Simulation summary

Task: estimate the r2SCAN + SOC result for NpLaBaO$_{6}$ [P$\bar{3}$1c].
Answer: band gap E$_{g}$ including spin-orbit coupling (r2SCAN) 1.16 eV

Q: What does r2SCAN + SOC give for Hg$_{2}$CdO$_{6}$S [P$\bar{1}$]?
A: The band gap E$_{g}$ including spin-orbit coupling (r2SCAN) is 1.93 eV.

Q: What does r2SCAN + SOC give for C$_{6}$H$_{3}$Ag$_{2}$ClO$_{4}$S [P2$_{1}$/c]?
A: The band gap E$_{g}$ including spin-orbit coupling (r2SCAN) is 2.17 eV.

Q: What does r2SCAN + SOC give for Cs$_{2}$GeF$_{4}$ [P2$_{1}$/m]?
A: The band gap E$_{g}$ including spin-orbit coupling (r2SCAN) is 5.13 eV.